DFT results

Compound  Symmetry  Theory  Result
Hf5N4  R-3m  r2SCAN  nearest neighbours (Hf–N) 2.21 Å
ordered ZrBr$_{1.5}$Cl$_{1.5}$  Pm, monoclinic  r²SCAN+rVV10  nearest neighbours (Zr–Cl) 2.53 Å; nearest neighbours (Zr–Br) 2.67 Å
strontium palladium indium germanide SrPdIn$_2$Ge  I4mm, tetragonal  r2SCAN  nearest neighbours (Pd–Ge) 2.48 Å; nearest neighbours (Pd–In) 2.71 Å; nearest neighbours (Sr–Ge) 3.34 Å
Co2TbB2  I4/mmm, tetragonal  r2SCAN  nearest neighbours (Co–B) 1.98 Å; nearest neighbours (Tb–B) 2.90 Å
lanthanum iridium boride LaIrB  Cmce, orthorhombic  r2SCAN  nearest neighbours (Ir–B) 2.04 Å; nearest neighbours (La–B) 3.12 Å
SrNi2P3  P21/c  r2SCAN  nearest neighbours (Ni–P) 2.16 Å; nearest neighbours (Sr–P) 3.01 Å
Ba$_2$OSe  I$\bar{4}$2d, tetragonal  r²SCAN+rVV10  nearest neighbours (Ba–O) 2.53 Å; nearest neighbours (Ba–Se) 3.24 Å
Y$_2$Cu$_2$O$_2$TeS  P4mm, tetragonal  r2SCAN  nearest neighbours (Y–O) 2.24 Å; nearest neighbours (Cu–S) 2.35 Å; nearest neighbours (Cu–Te) 2.69 Å
Sn$_3$S$_2$I$_2$  C2/m, monoclinic  r²SCAN+rVV10  nearest neighbours (Sn–S) 2.68 Å; nearest neighbours (Sn–I) 3.12 Å
Cr$_4$Ni$_{15}$Ga intermetallic  P4/mmm, tetragonal  r2SCAN  nearest neighbours (Ni–Ni) 2.48 Å; nearest neighbours (Cr–Ni) 2.49 Å; nearest neighbours (Ni–Ga) 2.49 Å
Ba2CaV2Si4O14  P1  r²SCAN+U  nearest neighbours (Si–O) 1.58 Å; nearest neighbours (V–O) 1.84 Å; nearest neighbours (Ca–O) 2.35 Å; nearest neighbours (Ba–O) 2.53 Å
BaBiBSe$_4$  P2$_1$/m, monoclinic  r²SCAN+rVV10  nearest neighbours (B–Se) 2.05 Å; nearest neighbours (Bi–Se) 2.82 Å; nearest neighbours (Ba–Se) 3.25 Å
Y$_6$Rh$_2$Ga intermetallic  Immm, orthorhombic  r2SCAN  nearest neighbours (Rh–Rh) 2.64 Å; nearest neighbours (Y–Rh) 2.71 Å; nearest neighbours (Y–Ga) 3.07 Å
Pb(HF$_2$)F$_3$  C2/c, monoclinic  r²SCAN+rVV10  nearest neighbours (H–F) 1.14 Å; nearest neighbours (Pb–F) 1.97 Å
Cs$_3$TaTe$_2$S$_2$  Fmm2, orthorhombic  r²SCAN+rVV10  nearest neighbours (Ta–S) 2.24 Å; nearest neighbours (Ta–Te) 2.65 Å; nearest neighbours (Cs–S) 3.44 Å
vanadium iron nitride V$_3$Fe$_2$N  P4$_1$32, cubic  r2SCAN  nearest neighbours (V–N) 2.01 Å; nearest neighbours (Fe–Fe) 2.38 Å
barium tungsten nitride Ba$_3$WN$_4$  Pbca, orthorhombic  r2SCAN  nearest neighbours (W–N) 1.86 Å; nearest neighbours (Ba–N) 2.69 Å
lanthanum hafnium boride LaHfB$_4$  P6/mmm, hexagonal  r2SCAN  nearest neighbours (B–B) 1.85 Å; nearest neighbours (Hf–B) 2.51 Å; nearest neighbours (La–B) 2.93 Å
In(O$_2$)F$_4$  C2/m, monoclinic  r²SCAN+rVV10  nearest neighbours (O–O) 1.14 Å; nearest neighbours (In–F) 2.18 Å
C$_6$H$_{22}$N$_4$O$_{16}$P$_4$Zn$_4$  P$\bar{1}$, triclinic  r²SCAN+rVV10  nearest neighbours (N–H) 1.03 Å; nearest neighbours (H–C) 1.09 Å; nearest neighbours (P–O) 1.52 Å; nearest neighbours (Zn–O) 1.92 Å
Hf$_5$NbRu$_4$ intermetallic  P4/mmm, tetragonal  r2SCAN  nearest neighbours (Hf–Ru) 2.79 Å; nearest neighbours (Hf–Nb) 2.97 Å
LaScAu4In2  R-3m  r2SCAN  nearest neighbours (Sc–Au) 2.79 Å; nearest neighbours (Au–In) 2.88 Å; nearest neighbours (La–Au) 3.15 Å
C$_{14}$H$_{17}$F$_2$NO$_4$  P$\bar{1}$, triclinic  r²SCAN+rVV10  nearest neighbours (C–H) 1.08 Å; nearest neighbours (C–O) 1.21 Å; nearest neighbours (C–C) 1.33 Å; nearest neighbours (C–F) 1.35 Å; nearest neighbours (C–N) 1.38 Å
dysprosium molybdenum silicide Dy$_2$Mo$_3$Si$_4$  P2$_1$/c, monoclinic  r2SCAN  nearest neighbours (Si–Si) 2.51 Å; nearest neighbours (Mo–Si) 2.52 Å; nearest neighbours (Dy–Si) 2.80 Å